First-principles data

β-Si3N4(0001) with 6.0 F and 6.0 NH per nm², recoil ejection of NH from the surface, kick along the outward normal to the group NH as a whole, which has 2 N-Si bonds to the surface and whose N lies 1.32 Å below the highest atom, 1.50 nm² cell at 0 K | r²SCAN | mean length of its N-Si bonds to the surface (before the kick): 1.70 Å | N-H bond length within the group (before the kick): 1.02 Å | total Bader charge of the group (before the kick): -1.51 e | Bader charge of the kicked N (before the kick): -1.98 e | mean Bader charge of the Si bonded to it (before the kick): 3.10 e